First-principles data

[r2SCAN] amorphous InGaZnO4 of low density (5.24 g/cm³), In atom (bonded to 5 O; 3.97 Å from the defect) at interstitial H (charge -1; as H on metal; nearest metals Zn at 1.6 Å, Zn at 1.7 Å, Ga at 2.7 Å, Zn at 3.1 Å and In at 3.1 Å) (remark: such values missed their lab check, which had only other elements; a learned potential made the glass; usually not the lowest form at this charge): C_Q(¹¹⁵In) = -342 MHz, EFG asymmetry parameter η = 0.81